Task: estimate the r²SCAN result for Ni12SnSb3 (P4/mmm).
Answer: Ni 3d orbital occupancy per atom 8.9, mean energy of the filled nickel 3d states measured from the Fermi level -2.05 eV, Sn 5s orbital occupancy per atom 1.5, mean energy of the filled tin 5s states measured from the Fermi level -8.82 eV, Sn 5p orbital occupancy per atom 3.0 and mean energy of the filled tin 5p states measured from the Fermi level -4.74 eV